| Compound | Symmetry | Case | Method | Remark | Result |
|---|---|---|---|---|---|
| Ti2TaNb8 | C2/m, monoclinic | - | PBEsol | - | atomic volume 17 Å³/atom |
| In6Bi2SbSe3 | C2/m, monoclinic | - | r2SCAN | - | ΔEf -0.3 eV per atom |
| Ta2Nb3VC3 | P3m1, trigonal | Cr on the vanadium site (Cr_V), sublattice concentration 1/4 | PBEsol | - | DOS near EF (about ±0.4 eV) 0.480 states/eV per atom |
| Ba6SSe3Te2 | C2/m | neutral Ba vacancy (next to 2 S, 3 Se and 1 Te), 36-atom cell | HSE06 | doubtful: the moment doesn't fit the electron count, so bands are partly filled on this k-mesh | calculated maximum bandgap in the neighbourhood of the Fermi energy 2.460 eV; calculated energy of the lowest unoccupied state relative to the highest occupied state 0.000 eV; net spin magnetization integrated over the cell 1.48 Bohr magnetons; maximum spin magnetic moment on a single atom 0.525 Bohr magnetons |
| Y3CuSiS7 | P6_3, hexagonal | Se on the S site (Se_S) (site 1 of 3), sublattice concentration 1/28 | r2SCAN+SOC | doubtful: it includes the strain energy of another functional's geometry | substitution energy E_sub 0.5 eV |
| HfPd9Sn2 | P4/mmm, tetragonal | - | r2SCAN+SOC | - | DOS near EF (about ±0.4 eV) 0.231 states/eV per atom |
| InGaGe2Te6 | P312 | - | HSE06+D3(BJ) | - | ΔEf -0.2 eV per atom |
| Mg2BiPO6 | Cmcm, orthorhombic | S on the O site (S_O) (4-fold site), sublattice concentration 1/24 | r2SCAN+rVV10 | - | substitution energy E_sub 3.8 eV |
| K2Ni3Se4 | Fddd | - | HSE06 | - | calculated band-gap energy 1.7 eV |
| LaPtGe2 | Cmcm | (001) surface, 8.8 Å film | HISS | - | calculated band-gap energy 0.0 eV |
| Rh2ZnIn5 | P4_2/m, tetragonal | (001) face, thickness t = 7.1 Å | HSE06 | - | calculated band-gap energy 0.0 eV |
| Y3CuAg2Al3 | P-62m, hexagonal | - | PET-MAD-S 1.6 (machine-learned potential) | - | ΔEf -0.5 eV per atom |
| Ti4Mo4C3N5 | P3m1, trigonal | B on the N site (B_N) (site 3 of 5), doped with 6.67% boron | MS1 | - | DOS near EF (about ±0.4 eV) 0.489 states/eV per atom |
| BaV2P2 | I4/mmm, tetragonal | C on the P site (C_P), sublattice concentration 1/10 | PBEsol | - | DOS near EF (about ±0.4 eV) 0.664 states/eV per atom |
| Hf3Zr3TiN8 | R-3m | neutral C interstitial, 60-atom cell, from the pure elements | r2SCAN+SOC | doubtful: it includes the strain energy of another functional's geometry | formation energy E_f 3.6 eV |
| Pd8Zn3P2 | Cmmm, orthorhombic | - | PET-OMAD-S (machine-learned potential) | doubtful: it relaxed to a cell whose proportions differ from the given one's by over 8% | lowest optical phonon frequency at Γ (imaginary shown as negative) 54.59 cm⁻¹ |
| TaMnRuGa | F-43m, cubic | (110) face, thickness t = 6.4 Å | PBEsol | - | DOS near EF (about ±0.2 eV) 0.786 states/eV per atom; spin polarization near EF -38.15 %; maximum spin magnetic moment on a single atom 3.009 Bohr magnetons |
| BaAl2Ge2 | I4/mmm | (100) surface, 8.5 Å film | r2SCAN | doubtful | DOS near EF (about ±0.2 eV) 0.317 states/eV per atom |
| Sc4InAlN6 | Pmm2, orthorhombic | neutral vacant N site (Va_N) (site 2 of 6), 48-atom cell, μi = μi(pure element) | PET-OMAD-S (machine-learned potential) | - | formation energy E_f 4.0 eV |
| Sr4SbBr5 | C2/m | - | r2SCAN | - | calculated smallest valence-to-conduction band gap at the same k-point 1.849 eV |
| Y2AsSb | P6_3/mmc, hexagonal | (11-20) face, thickness t = 10.4 Å | HSEsol | doubtful: this k-mesh is coarse for a metal | work function φ 4.0 eV |
| Tl2MnCl2Br4 | I4/mmm, tetragonal | - | HSE06 | - | CBM effective mass 0.54 mₑ |
| CsCuCdSe2 | C2/m, monoclinic | neutral vacant Cu site (Va_Cu), 30-atom cell, μi = μi(pure element) | LDA | doubtful: it includes the strain energy of another functional's geometry | formation energy E_f 0.9 eV |
| RhPd3Ge4 | Pm | neutral Pd vacancy (site 3 of 3), 32-atom cell | HSE06 | - | DOS near EF (about ±0.4 eV) 0.219 states/eV per atom |
| MnPt8 | I4/mmm, tetragonal | neutral Mn-on-Pt antisite (Mn_Pt) (next to 1 Mn and 11 Pt), 27-atom supercell, Pt-rich conditions | r2SCAN+rVV10 | doubtful: it includes the strain energy of another functional's geometry | formation energy E_f 0.7 eV |
| Cs2RhF4Cl2 | I4/mmm, tetragonal | (100) face, thickness t = 6.9 Å | PBEsol | - | ionization potential (IP) 6.2 eV |
| Hf6PtTe2 | P-62m, hexagonal | (10-10) face, thickness t = 6.6 Å | rMS-RPBEl | doubtful: it includes the strain energy of another functional's geometry | surface energy 1.3 J/m² |
| Ti2VSi2 | P4/mbm | (100) surface, 6.4 Å film | PET-OMat-S (machine-learned potential) | - | surface energy 2.5 J/m² |
| Cd4Zn4S5Te3 | P3m1, trigonal | neutral vacant Te site (Va_Te) (next to 4 Zn), 48-atom cell, μi = μi(pure element) | HSE06 | doubtful: it includes the strain energy of another functional's geometry | formation energy E_f 3.3 eV |
| IrO2 | - | (100) film, about 9 Å thick | optB86b-vdW | - | work function φ 6.5 eV |
| Gd2ZrO5 | Cmcm, orthorhombic | (001) face, thickness t = 16.3 Å | HSE06 | - | conduction band minimum below the vacuum level 0.9 eV |
| Na2ThF6 | P-31m, trigonal | (11-20) face, thickness t = 5.6 Å | r2SCAN+D3(BJ)-ATM+SOC | - | surface energy 0.4 J/m² |